First-principles data

- BiGaO3 in Pcca, Al substituting for Ga, 12.5% Al: LDA computed max. energy gap near EF 1.916 eV, computed energy gap between occupied and unoccupied states 1.916 eV